First-principles data

L12 HfPt3 in Pm-3m, no. 221 by DFT-r2SCAN → interband ε2 (3 eV) 32, interband ε2 (5 eV) 9.9
cubic Nb6RhAl in Pm-3, no. 200 by DFT-r2SCAN → interband ε2 (0.5 eV) 120, interband ε2 (0.75 eV) 71, interband ε2 (1 eV) 69, interband ε2 (1.25 eV) 64, interband ε2 (1.5 eV) 55, interband ε2 (2 eV) 31
tetragonal BaPdPtSn2 in I-4m2, no. 119 by DFT-r2SCAN → interband ε2 (0.5 eV) 34, interband ε2 (0.75 eV) 23, interband ε2 (1 eV) 18, interband ε2 (1.25 eV) 17, interband ε2 (1.5 eV) 15, interband ε2 (2 eV) 8.3
tetragonal Zr5TaGe4 in P4/m, no. 83 by DFT-r2SCAN → interband ε2 (3 eV) 14, interband ε2 (5 eV) 12